First-principles data

GGA-PBEsol predicts that germanium oxide in C2/m has a formation enthalpy of -1.61 eV atom⁻¹. When GeO2 (phase not stated) is measured, the formation enthalpy is -551 kJ/mol (298 K).
HSE06 hybrid DFT gives Sc₂Se in P-3m1 (remark: doubtful: it includes the strain energy of another functional's geometry) a formation enthalpy of -1.10 eV atom⁻¹.
r2SCAN meta-GGA gives N₂RuZr in C2/m a formation enthalpy of -0.97 eV atom⁻¹.
HSE06 hybrid DFT gives MgIn2Se2S2 in C2 a formation enthalpy of -0.90 eV atom⁻¹.
vdW-DF-cx gives ordered Hf₀.₅Zr₀.₅TiAs in Cmcm (remark: doubtful: it includes the strain energy of another functional's geometry) a formation enthalpy of -1.00 eV atom⁻¹.
DFT-LDA predicts that AgNaO₄PTl in I-4 (remark: doubtful: it includes the strain energy of another functional's geometry) has a formation enthalpy of -1.73 eV atom⁻¹.
PET-OMat-S (machine-learned potential) predicts that Au₂CoCuSn₂ in C2/m has a formation enthalpy of -0.03 eV atom⁻¹.
r2SCAN+SOC gives ZnSiSe in P3m1 a formation enthalpy of 0.11 eV atom⁻¹.
GGA-PBEsol predicts that AgCu₂Ni₂ in I4mm has a formation enthalpy of 0.10 eV atom⁻¹.
DFT-LDA gives AgCuCl6 in P312 a formation enthalpy of -0.49 eV atom⁻¹.
vdW-DF-C09 predicts that Ni₂W in C2/m (remark: doubtful: it includes the strain energy of another functional's geometry) has a formation enthalpy of -0.02 eV atom⁻¹.
SCAN gives Zr2V2SiGe in I4mm (remark: doubtful: it includes the strain energy of another functional's geometry) a formation enthalpy of -0.78 eV atom⁻¹.
SevenNet-0 (machine-learned potential) gives carbon diselenide in P4₂/mnm (input structure in space group P42/mnm) (remark: doubtful: it includes the strain energy of another functional's geometry) a formation enthalpy of 0.66 eV atom⁻¹.
r2SCAN+rVV10 predicts that ordered WTe₁.₇₅Se₀.₂₅ in Cm has a formation enthalpy of -0.14 eV atom⁻¹.
DFT-LDA predicts that CaGeIn₂O₆ in R-3 (remark: doubtful: it includes the strain energy of another functional's geometry) has a formation enthalpy of -2.19 eV atom⁻¹.
vdW-DF2 gives Y2ScAlO6 in C2/m a formation enthalpy of -3.78 eV atom⁻¹.